r2SCAN meta-GGA gives Li substituting for In in phi-AgIn2 [I4/mcm] (1 in 16) a mean density of states in a window of roughly ±0.4 eV centred on EF of 0.367 states/eV per atom.

DFT-LDA gives the point defect Cd_Zr in Zr4Co7Ge6 [Im-3m, #229] (1 of 8 replaced) a mean density of states in a window of roughly ±0.4 eV centred on EF of 0.515 states/eV per atom.

DFT (PBEsol) predicts that the neutral point defect V_Ir in La4IrPdTe2 [P2/m, #10] (supercell of 32 atoms) has a mean density of states in a window of roughly ±0.4 eV centred on EF of 0.714 states/eV per atom.

DFT (PBEsol) predicts that the point defect P_C (next to 3 Ta and 3 V) in TaNbVC2 [R3m, #160] (1 of 14 replaced) has a mean density of states in a window of roughly ±0.4 eV centred on EF of 0.469 states/eV per atom.

N12 gives Zr2PtGa3 [P63/mmc, #194] a mean density of states in a window of roughly ±0.4 eV centred on EF of 0.789 states/eV per atom.

mBEEF predicts that the neutral point defect Cu_Rh in RhCu [P4/nmm, #129] (supercell of 32 atoms) has a mean density of states in a window of roughly ±0.4 eV centred on EF of 0.884 states/eV per atom.

r2SCAN meta-GGA predicts that Hg substituting for In in MgIn2Ga2 [P4/mbm] (1 in 12) has a mean density of states in a window of roughly ±0.4 eV centred on EF of 0.419 states/eV per atom.

r2SCAN meta-GGA predicts that the neutral point defect Ta_Ru in Ta2RuFe3 [P63/mmc, #194] (supercell of 36 atoms) has a mean density of states in a window of roughly ±0.4 eV centred on EF of 0.931 states/eV per atom, a DOS spin polarization near EF of 3.13 % and a maximum atom-resolved spin moment of 2.523 μ_B.

MGGAC gives AgCuZn2 [I-4m2, #119] a mean density of states in a window of roughly ±0.4 eV centred on EF of 0.209 states/eV per atom.

GFN1-xTB (tight binding) gives Ti3NiS6 [R-3] a mean density of states in a window of roughly ±0.4 eV centred on EF of 1.998 states/eV per atom.

DFT (PBEsol) predicts that the point defect Hf_Y in YScIr [P31m, #157] (1 of 9 replaced) has a mean density of states in a window of roughly ±0.4 eV centred on EF of 0.993 states/eV per atom.

r2SCAN+rVV10 gives NiPtCu12 [P-1, #2] a mean density of states in a window of roughly ±0.4 eV centred on EF of 0.404 states/eV per atom.

r2SCAN meta-GGA predicts that the point defect Nb_Zr (14-fold site) in Zr6Ru5Pd [C2/m, #12] (1 of 12 replaced) has a mean density of states in a window of roughly ±0.4 eV centred on EF of 0.546 states/eV per atom.

r2SCAN-L predicts that Ta2MoSi2C5 [P3m1, #156] has a mean density of states in a window of roughly ±0.4 eV centred on EF of 0.428 states/eV per atom.

DFT (PBEsol) gives Co4In4Sn2BiSb [Pm, #6] a mean density of states in a window of roughly ±0.4 eV centred on EF of 0.747 states/eV per atom, a shear modulus (VRH average) of 37.13 GPa, a Hill Young's modulus EH of 98.97 GPa, a maximum zone-centre phonon frequency ω_max of the modelled cell of 207.1 cm⁻¹, a mixing enthalpy with respect to R3m Co2In2SnSb and R3m Co2In2SnBi of 0.237 meV/atom and a Poisson's ratio νH in the Hill approximation of 0.333.

BLYP predicts that Pt substituting for Pd in Co5Pd [P-3m1] (25% Pt) has a mean density of states in a window of roughly ±0.4 eV centred on EF of 1.001 states/eV per atom, a DOS spin polarization near EF of -51.13 %, a total spin magnetic moment of the cell of 33.17 μ_B and a maximum atom-resolved spin moment of 1.733 μ_B.